Task: estimate the r²SCAN result for a (110)-oriented surface of AlMnCrTi [F-43m, #216] (6.3-Å-thick slab) (remark: doubtful).
Answer: workfunction 4.44 eV

Task: estimate the optB88-vdW result for a neutral Fe-on-Cl antisite (1-fold site) in FeCl4 [Cmmm] (30-atom cell, Cl-rich) (remark: doubtful: it includes the strain energy of another functional's geometry).
Answer: E_f 4.08 eV